Simulation summary

## ordered TlBr0.8I0.2 (C2/m), biaxial ε_∥ = -1.5%, (001) plane
r²SCAN results
maximum first-shell bond length around thallium: 3.485 angstrom
strain perpendicular to the (001) plane: 1.859 %